Computed values

1. monoclinic Cu1 O4 Rb2 V1 (space group C2/c, No. 15): DFT-r2SCAN mean atomic volume 20.3 Å³ per atom
2. triclinic As1 Cd1 K8 O24 Re1 Sr1 W4 (space group P1, No. 1): DFT-HSE06 calculated bandgap 4.22 eV
3. GaAl2BN4 (space group P21): DFT-r2SCAN ΔH_f -1.19 eV/atom
4. cubic antiperovskite Mn3InN: DFT-r2SCAN ΔH_f -0.34 eV/atom